First-principles data

hexagonal TaNbTe4 (P-6m2); r2SCAN+rVV10; maximum ρλ over the transport axes 189 ×10⁻¹⁶ Ω m²; charge-current spin polarization P_j -11 %
trigonal NbV3Ga2C2 (P3m1); r2SCAN; nearest-neighbour bond length d(V–C) 2.01 angstrom; nearest-neighbour bond length d(Nb–C) 2.18 angstrom; nearest-neighbour bond length d(V–Ga) 2.70 angstrom
trigonal SrCoPuO6 (P-31c); HSE06; largest unsigned sphere-projected magnetic moment among plutonium sites 1.35 μB; largest unsigned sphere-projected magnetic moment among oxygen sites 0.10 μB
BaV2O5(SeO3) (Pnma); r2SCAN shifted to the HSE06 gap; energy at which direct absorption first reaches 1 per micrometre 3.38 eV; computed blueshift of the absorption onset from the bandgap 0.13 eV; energy at which direct absorption first reaches 10 per micrometre 3.72 eV; absorption coefficient at 589 nm from direct transitions 0.00 per μm; ideal PCE at 0.5 μm absorber thickness (direct transitions only) 1.8 %
Sr6MgZn2 (Immm); r2SCAN; bulk modulus B 18.1 GPa
ScZr2In3 (Cmmm); r2SCAN; elastic tensor component C11 140 GPa; elastic tensor component C12 59.6 GPa; elastic tensor component C13 67.3 GPa; elastic tensor component C22 141 GPa; elastic tensor component C23 65.8 GPa; elastic tensor component C33 137 GPa
triclinic Tl2MnAuBr6 (P1); r2SCAN+U+rVV10; computed band gap 0.18 eV
Sc4SeS2 (R-3m); r2SCAN (remark: metallic, and in good metals electrons carry most of the heat); Pugh's ratio B/G 1.83; longitudinal elastic wave velocity (v_l) 6.22 km/s; transverse wave speed c_T 3.50 km/s; average elastic wave velocity v_m 3.89 km/s; θ_Debye 428 K; minimum lattice contribution to the thermal conductivity 1.0 W/(m·K)
monoclinic Ta7S12 (C2/m); r2SCAN+rVV10; average net Bader charge per Ta atom 1.71 e; average net Bader charge per S atom -1.00 e
tetragonal RbTlSnBr4 (I4mm); r2SCAN + spin-orbit coupling; hole-band spin splitting 0.00 meV; spin-splitting energy ΔE (CB) 10 meV; linear spin-splitting coefficient of the conduction band 0.45 eV Å
MgFe2Pd8 (C2/m); r2SCAN + spin-orbit coupling; MAE density 0.62 MJ/m³; magnetocrystalline anisotropy (MCA) 0.31 meV per magnetic atom; magnetic anisotropy field H_K 2.5 T; magnetic hardness parameter κ 1.44; theoretical maximum energy product 74 kJ/m³; spin-only magnetisation 0.61 T
tetragonal Ni4IrGa5 (P4/mmm); r2SCAN; unscreened intraband plasma energy 5.86 eV; smallest principal value of unscreened ħω_p 5.57 eV; position of the lowest plasmon resonance 18.88 eV; plasmonic quality factor −ε_1/ε_2 at 633 nm 0.10; solar absorptance at zero transmittance 41 %; visible transmittance T_vis at a film thickness of 10 nm 36 %
pararammelsbergite (NiAs2); r2SCAN; plasma energy ħω_p 1.87 eV; root-mean-square Fermi velocity 3.82 ×10⁵ m/s; resistivity–mean free path product (ρλ) 56.5 ×10⁻¹⁶ Ω m²; smallest intraband plasma frequency 1.69 eV; Drude plasma energy (maximum over directions) 2.01 eV; ρλ along the most favorable axis 48.4 ×10⁻¹⁶ Ω m²
monoclinic Cs3PuO4(OH)2·H2O (P21/c); r2SCAN shifted to the HSE06 gap; refractive index at 589 nm nearly normal to the bc plane 1.73; refractive index along the b axis at 589 nm 1.78; refractive index at 5° from [001] at a wavelength of 589 nm 1.86
orthorhombic CaLa3S4 (Cmmm); r2SCAN (remark: metallic, and in good metals electrons carry most of the heat); Pugh's ratio B/G 1.79; longitudinal elastic wave velocity (v_l) 5.28 km/s; transverse wave speed c_T 2.99 km/s; average elastic wave velocity v_m 3.32 km/s; θ_Debye 338 K; minimum lattice contribution to the thermal conductivity 0.73 W/(m·K)
trigonal Sr3Fe2ZrO9 (P-3m1); r2SCAN; average iron spin moment with its induced spin polarisation included 3.98 μB
orthorhombic La3ScSe4 (Cmmm); r2SCAN+rVV10; real relative permittivity (n² − k²) at 633 nm -1.6; Im(ε) at 633 nm 2.4
tetragonal SrZrNbIr2 (I-4m2); r2SCAN; Im ε_inter at ħω = 0.5 eV 48; Im ε_inter at ħω = 0.75 eV 40; Im ε_inter at ħω = 1 eV 27; Im ε_inter at ħω = 1.25 eV 17; Im ε_inter at ħω = 1.5 eV 16; Im ε_inter at ħω = 2 eV 13
monoclinic Ta2Mo2C3 (C2/m); r2SCAN; elastic tensor component C44 128 GPa; elastic tensor component C55 91.8 GPa; elastic tensor component C66 216 GPa; elastic tensor component C15 51.9 GPa; elastic tensor component C25 20.3 GPa; elastic tensor component C35 45.0 GPa
LiMn(AsO4)(CO3) (P21); r2SCAN+U shifted to the HSE06 gap; energy at which direct absorption first reaches 1 per micrometre 3.40 eV; computed blueshift of the absorption onset from the bandgap 0.08 eV; energy at which direct absorption first reaches 10 per micrometre 3.72 eV; absorption coefficient at 589 nm from direct transitions 0.00 per μm; ideal PCE at 0.5 μm absorber thickness (direct transitions only) 1.6 %
triclinic Ag2PbPuCl8 (P-1); HSE06; computed band gap 0.87 eV
orthorhombic NbNiTeSe (Pmna); r2SCAN+rVV10; maximum ρλ over the transport axes 75.2 ×10⁻¹⁶ Ω m²
triclinic NaTc12Br25 (P-1); r2SCAN+rVV10 shifted to the HSE06 gap; refractive index n (λ → ∞) 2.69; optical dielectric constant 7.24; index of refraction at 589 nm 3.02; static electronic birefringence 0.083; birefringence (λ = 589 nm) 0.306; energy at which direct absorption first reaches 1 per micrometre 1.89 eV
Y5RuIn4 (P4/mmm); r2SCAN; V_zz(Ru) 5.11 ×10²¹ V/m²; ruthenium electric field gradient (EFG) asymmetry parameter 0.00; magnitude of e²qQ/h at the Ru site 56.9 MHz; frequency of the uppermost Ru NQR line 17.1 MHz